Computed values

Pd7SnSb2As2 (I4/mmm); DFT (r2SCAN); DOS at EF with SOC: 0.29 per eV per atom
DyHoCF2 (P3m1); DFT (r2SCAN); average volume per atom: 14.4 Å^3/atom
Tl2BiScTe4 (P2/m); r2SCAN+rVV10; closest Sc–Te contact distance: 2.97 Å; closest Bi–Te contact distance: 3.12 Å; closest Tl–Te contact distance: 3.34 Å
LiNi2P2 (I4/mmm); DFT (r2SCAN); modulus of rigidity: 48.1 GPa; Young's modulus E: 129 GPa; Poisson ratio: 0.34; crystallographic density Dx: 4.85 g/cc; bulk modulus B: 130 GPa; AU: 1.3
Rb2UBr5F (Cm); r2SCAN+U; modulus of the U atomic spin moment with SO coupling: 1.50 Bohr magnetons; total spin moment (SOC included): 1.89 μB per formula unit
ZrTaIr6 (P4/mmm); DFT (r2SCAN); DOS at the Fermi level: 0.44 per eV per atom
SrCaPdGa (Amm2); DFT (r2SCAN); imaginary dielectric function ε2 (interband only) at 0.5 eV: 46; imaginary dielectric function ε2 (interband only) at 0.75 eV: 33; imaginary dielectric function ε2 (interband only) at 1 eV: 23; imaginary dielectric function ε2 (interband only) at 1.25 eV: 19; imaginary dielectric function ε2 (interband only) at 1.5 eV: 16; imaginary dielectric function ε2 (interband only) at 2 eV: 9.3
TaNiRh2 (P4/mmm); DFT (r2SCAN); modulus of the Ni atomic spin moment with SO coupling: 0.48 Bohr magnetons; modulus of the Rh atomic spin moment with SO coupling: 0.20 Bohr magnetons; total spin moment (SOC included): 0.68 μB per formula unit
MnP4O11 (P-1); r2SCAN+U; DOS effective mass md* of the conduction band: 0.48 m_0; effective density of states in the conduction band at 300 K: 8.2e+18 per cm³; spacing of the two lowest conduction bands in the spin channel of the CBM: 1.18 eV; absolute energy difference between the majority- and minority-spin conduction band edges: 0.01 eV; hole DOS effective mass: 17 m_0; effective DOS Nv (T = 300 K): 1.8e+21 per cm³
Ti2NiRh5 (Pbam); DFT (r2SCAN); imaginary dielectric function ε2 (interband only) at 3 eV: 29; imaginary dielectric function ε2 (interband only) at 5 eV: 6.8
Gd3CuSiS7 (P63); DFT (r2SCAN); width of the fully spin-polarized energy window below the VBM: 0.04 eV; opposite-spin CBM relative to the overall CBM: 0.07 eV
La2Au4Ga3Bi (P-4m2); DFT (r2SCAN); imaginary dielectric function ε2 (interband only) at 3 eV: 11; imaginary dielectric function ε2 (interband only) at 5 eV: 7.4
V2Ni13 (P-1); DFT (r2SCAN); average volume of vanadium atoms by Bader partitioning: 9.0 Å3; average volume of nickel atoms by Bader partitioning: 10.9 Å3
TiNbNi6 (P-6m2); DFT (r2SCAN); magnitude of e²qQ/h at the Nb site: 44.8 MHz; highest NQR transition frequency for Nb: 7.47 MHz
Zr3CoIn (C2/m); DFT (r2SCAN); In 5p orbital occupancy per atom: 2.2; indium 5p band centre (filled states only, Fermi level at zero): -2.89 eV
Hf2RhPt5 (Pbam); DFT (r2SCAN); ωp: 3.33 eV; √⟨v_F²⟩: 3.85 ×10⁵ m/s; figure of merit ρ0λ: 20.9 ×10⁻¹⁶ Ω m²; ħω_p,min: 3.25 eV; Drude plasma energy (maximum over directions): 3.45 eV; ρλ along the most favorable axis: 19.8 ×10⁻¹⁶ Ω m²
La5MnOs3O16 (P-1); r2SCAN+U; maximum spin moment within an atomic sphere: 4.13 Bohr magnetons
Li2Nd2Ge3 (Cmcm); DFT (r2SCAN); imaginary dielectric function ε2 (interband only) at 0.5 eV: 36; imaginary dielectric function ε2 (interband only) at 0.75 eV: 26; imaginary dielectric function ε2 (interband only) at 1 eV: 19; imaginary dielectric function ε2 (interband only) at 1.25 eV: 15; imaginary dielectric function ε2 (interband only) at 1.5 eV: 15; imaginary dielectric function ε2 (interband only) at 2 eV: 19
CeBr3 (P63/m); r2SCAN+U; bulk modulus B: 29 GPa
Ca2InBi6 (C2/m); r2SCAN+rVV10; ωp: 3.83 eV; √⟨v_F²⟩: 6.39 ×10⁵ m/s; figure of merit ρ0λ: 23.0 ×10⁻¹⁶ Ω m²; ħω_p,min: 2.64 eV; Drude plasma energy (maximum over directions): 4.32 eV; ρλ along the most favorable axis: 18.1 ×10⁻¹⁶ Ω m²
Zr2Pt9Ga (P4/mmm); DFT (r2SCAN); unscreened Drude plasma frequency ħω_p: 2.75 eV; minimum Drude plasma frequency over polarization directions: 2.51 eV; lowest bulk plasmon energy: 13.20 eV; fraction of incident sunlight absorbed by an opaque specimen: 43 %; luminous transmittance T_lum for a 10 nm thin film: 12 %; width of the photon-energy range with hyperbolic dispersion: 0.00 eV
MnFe14Zn (Cmmm); DFT (r2SCAN); magnetic moment per atom: 2.51 Bohr magnetons per atom
Ba6Pt2AsI3 (C2/m); r2SCAN+rVV10; average volume of barium atoms by Bader partitioning: 29.9 Å3; average volume of platinum atoms by Bader partitioning: 43.0 Å3; average volume of arsenic atoms by Bader partitioning: 45.6 Å3; average volume of iodine atoms by Bader partitioning: 53.0 Å3
Ti2SbS6 (C2/m); r2SCAN+rVV10; imaginary dielectric function ε2 (interband only) at 0.5 eV: 5.3; imaginary dielectric function ε2 (interband only) at 0.75 eV: 14; imaginary dielectric function ε2 (interband only) at 1 eV: 7.9; imaginary dielectric function ε2 (interband only) at 1.25 eV: 7.1; imaginary dielectric function ε2 (interband only) at 1.5 eV: 7.2; imaginary dielectric function ε2 (interband only) at 2 eV: 7.0
ThMoTe2O9 (C2/c); DFT (r2SCAN); magnitude of e²qQ/h at the Mo site: 3.73 MHz; highest NQR transition frequency for Mo: 1.10 MHz
AgCuCr4Se8 (F-43m); DFT (r2SCAN); bulk modulus B: 75 GPa
C8H24Ge2InP (P-1); r2SCAN+rVV10; Bader partial charge averaged over In sites: 1.15 e; Bader partial charge averaged over Ge sites: 1.40 e; Bader partial charge averaged over C sites: -0.44 e; Bader partial charge averaged over P sites: -0.92 e; Bader partial charge averaged over H sites: 0.02 e
MgTa4Ru5 (P4/mmm); DFT (r2SCAN); wavelength of the reflectance dip: 660 nm; R at the reflectance dip: 48 %
Rb3LaY2Te6 (C2/m); r2SCAN+rVV10; average volume of rubidium atoms by Bader partitioning: 29.9 Å3; average volume of lanthanum atoms by Bader partitioning: 23.6 Å3; average volume of yttrium atoms by Bader partitioning: 16.8 Å3; average volume of tellurium atoms by Bader partitioning: 51.6 Å3
Ba2Ir3PtSb4 (P-4m2); DFT (r2SCAN); average volume of barium atoms by Bader partitioning: 24.3 Å3; average volume of iridium atoms by Bader partitioning: 24.8 Å3; average volume of platinum atoms by Bader partitioning: 24.0 Å3; average volume of antimony atoms by Bader partitioning: 21.9 Å3
AuRhTe4 (P2/m); r2SCAN+rVV10; worst-axis resistivity scaling figure of merit ρ0 × λ: 124 ×10⁻¹⁶ Ω m²
Fr2KYI6 (Fm-3m); hybrid DFT (HSE06); calculated minimum direct energy gap: 4.31 eV; calculated band-gap energy (incl. SOC): 4.08 eV; calculated direct gap Eg,dir with spin-orbit coupling included: 4.08 eV